| formula | symmetry | method | result |
|---|---|---|---|
| Pd3OsRe4 | No. 187 | DFT (r2SCAN) | net magnetic moment μ 0.00 μ_B/atom |
| TiBe2PbO5 | No. 160 | DFT (r2SCAN) | formation energy -2.62 eV per atom |
| ScCeSb | No. 139 | DFT (r2SCAN) | magnetization 0.39 T |
| Eu2CaBN3 | No. 123 | DFT (r2SCAN) | net magnetic moment μ 2.00 μ_B/atom |
| PF3·H2O | P21 | r2SCAN+rVV10 | net magnetic moment μ 0.00 μ_B/atom |
| CdSrI4 | No. 12 | r2SCAN+rVV10 | volume per atom 40.6 Å³ per atom |
| SnFe7N2 | No. 123 | DFT-PBE | formation energy -0.03 eV per atom |
| Mg2PCl | No. 33 | r2SCAN+rVV10 | formation energy -1.15 eV per atom |
| FeIrCl6 | P-31m | r2SCAN+U+rVV10 | computed Eg^dir 1.22 eV |
| VTcBr2Cl4 | C2 | r2SCAN+U+rVV10 | exfoliation energy 13.2 meV/Å^2 |
| SiF4 | I-43m | DFT (r2SCAN) | computed Eg^dir 9.54 eV |
| Tl4RbCl5 | No. 63 | r2SCAN+rVV10 | volume per atom 29.8 Å³ per atom |